| crystal | symmetry | system | functional | remark | result |
|---|---|---|---|---|---|
| MnIr4 | I4/m | - | WC | not the ground state | average DOS within approximately ±0.4 eV of the Fermi level 1.004 states/eV per atom; degree of spin polarisation around EF 17.82 %; maximum site-projected spin moment 2.701 Bohr magnetons |
| SrCa4Ag2 | P21/m | neutral Ca vacancy (3-fold site), 28-atom cell | r²SCAN | - | average DOS within approximately ±0.4 eV of the Fermi level 0.816 states/eV per atom |
| Ta2CrFe | Fm-3m | point defect v_Ta×, cell size N_atoms = 32 | PBEsol | - | average DOS within approximately ±0.4 eV of the Fermi level 0.864 states/eV per atom; degree of spin polarisation around EF -3.14 %; maximum site-projected spin moment 0.074 Bohr magnetons |
| TiAg2Cu3Al4 | Cm | - | PBEsol | - | average DOS within approximately ±0.4 eV of the Fermi level 0.514 states/eV per atom |
| BaCu2Al3 | Cmcm | point defect Au_Cu, 1/8 substitution | r²SCAN | - | average DOS within approximately ±0.4 eV of the Fermi level 0.260 states/eV per atom |
| BaCa2LaCu | P4/mmm | - | r²SCAN | - | average DOS within approximately ±0.4 eV of the Fermi level 1.068 states/eV per atom |
| ZrRhAl5 | P4/mmm | point defect Zn_Al (12-fold site), with 5% zinc | r2SCAN+SOC | - | average DOS within approximately ±0.4 eV of the Fermi level 0.258 states/eV per atom |
| ZrUS2Se2 | Pmn21 | - | mBEEF | - | average DOS within approximately ±0.4 eV of the Fermi level 0.628 states/eV per atom; degree of spin polarisation around EF 96.97 %; maximum site-projected spin moment 2.079 Bohr magnetons |